Calculated properties

At the HISS level, Ga substituting for Al in VMoMnFeAl [R3m] (1 in 7) shows an electronic density of states near the Fermi level (within about 0.4 eV) of 0.366 states/eV per atom.